Computed values

- CsAgHgCl4 in P21/m: r2SCAN+rVV10 per-atom electron population of the occupied Cl(3p) states 5.6, band center ε_3p − E_VBM of occupied Cl states -2.38 eV
- RbMgMnCl6 in C2: r2SCAN+U+rVV10 per-atom electron population of the occupied Rb(4p) states 6.0, band center ε_4p − E_VBM of occupied Rb states -9.01 eV, per-atom electron population of the occupied Mn(3d) states 5.0, band center ε_3d − E_VBM of occupied Mn states -3.76 eV, per-atom electron population of the occupied Cl(3p) states 5.6, band center ε_3p − E_VBM of occupied Cl states -2.02 eV
- CrB6H16 in P-1: r2SCAN+rVV10 per-atom electron population of the occupied Cr(3d) states 4.7, band center ε_3d − E_VBM of occupied Cr states -1.97 eV, per-atom electron population of the occupied B(2p) states 2.5, band center ε_2p − E_VBM of occupied B states -4.57 eV, per-atom electron population of the occupied H(1s) states 0.8, band center ε_1s − E_VBM of occupied H states -4.87 eV
- NaCo(CO3)(SO4) in P1: r2SCAN+U per-atom electron population of the occupied O(2p) states 4.8, band center ε_2p − E_VBM of occupied O states -3.39 eV